Computed values

MoB on 3C-SiC(001)
functional: r2SCAN with HSE06 band edges
remark: this method failed its lab check
electron injection barrier: 1.07 eV
hole injection barrier: 1.15 eV

Nb₃Ga deposited on β-Ga₂O₃(001)
functional: r2SCAN with HSE06 band edges
remark: this method failed its lab check
electron injection barrier: 0.26 eV
hole injection barrier: 3.92 eV

Imma Zn₂SnO₄(101) [spinel (111)] with a P6₃/mmc Ti(10-11) overlayer
functional: r2SCAN+rVV10 with HSE06 band edges
remark: this method failed a lab check: a barrier's change between two metals on one substrate
electron injection barrier: -0.32 eV
hole injection barrier: 3.14 eV

amorphous Al0.5Si0.5O1.5N0.17 on GaN
functional: r2SCAN with hybrid band edges
remark: a learned potential made the glass; this method failed a lab check: barrier for electrons
conduction band offset (insulator relative to the semiconductor): 3.261 eV